Calculated properties

Crystal; Space group; Theory; Result
La2CSe; R-3m; r2SCAN; "CIELAB lightness 57; CIELAB a* 7; colour coordinate b* -4; CIELAB chroma C* 8"
C16H20CaO12P2; P-1; r2SCAN+rVV10; "average Bader volume per Ca atom 11.9 Å^3; average Bader volume per H atom 4.5 Å^3; average Bader volume per C atom 10.0 Å^3; average Bader volume per P atom 3.5 Å^3; average Bader volume per O atom 17.3 Å^3"